- zinc-blende InP, at 2 GPa: DFT-LDA calculated min. direct gap 0.730 eV; vs experiment: InP (sphalerite, F-43m) at ambient pressure: band gap 1.35 eV (at Γ)
- MgBe<sub>2</sub>N<sub>2</sub> in P-3m1, #164, +0.5% uniaxial strain along [0001]: GW (G₀W₀@PBE) calculated min. direct gap 6.627 eV